The reaction O-H* + MoO2Cl2 → O-MoO2Cl* + HCl at a full inhibitor layer of 1,2,4-triazole (bound by triazole + OH* → C2H2N3* + H2O; 3.4 per nm²), less one molecule per cell, on amorphous SiO2 with 4.1×10¹⁴ OH/cm² (1.45 nm² cell) was studied in r²SCAN+rVV10 (remark: one patch of a glass that a learned potential made; the slab has a lower form), where its net Bader charge of the reacting O atom at the TS equals -1.44 e, its net Bader charge of the reacting H atom at the TS equals 0.54 e, its net Bader charge of the reacting Mo atom at the TS equals 2.59 e and its net Bader charge of the reacting Cl atom at the TS equals -0.62 e.